First-principles data

[r2SCAN meta-GGA] 4H-SiC, silicon-site calcium (Ca_Si), 4H polytype, quasi-cubic Si site, q = +1, spin moment 3 μ_B: off-center displacement of Ca = 0.08 Å
[r2SCAN meta-GGA] Ge, substitutional calcium impurity (Ca_Ge), relaxed off-site Ca, interstitial–vacancy-like configuration, defect charge -2: off-center displacement of Ca = 1.05 Å
[r2SCAN meta-GGA] rutile SnO₂ (P4₂/mnm), tin-site calcium (Ca_Sn), in the q = -2 charge state: off-center displacement of Ca = 0.00 Å
[r2SCAN meta-GGA] zinc-blende GeSi, silicon-site calcium (Ca_Si), ordered structure, neutral charge state, off-center Ca (remark: rough, as its electronic state depends on the k-points): off-center displacement of Ca = 0.88 Å